Calculated properties

Crystal & Space group & Case & Theory & Remark & Result \\
\hline
SrCu$_{2}$O$_{3}$ & No. 65 & cerium substitutional on strontium (Ce$_{Sr}$), 1 in every 6 substituted & r²SCAN & - & DOS within ~0.4 eV of E$_{F}$ 0.402 states/eV per atom \\
Y$_{6}$ZnTe$_{2}$ & No. 189 & neutral yttrium monovacancy (V$_{Y}$) (11-fold site), 27-atom supercell, elemental reference states & HSE & doubtful: it includes the strain energy of another functional's geometry & defect formation enthalpy ΔH$_{f}$ 1.5 eV \\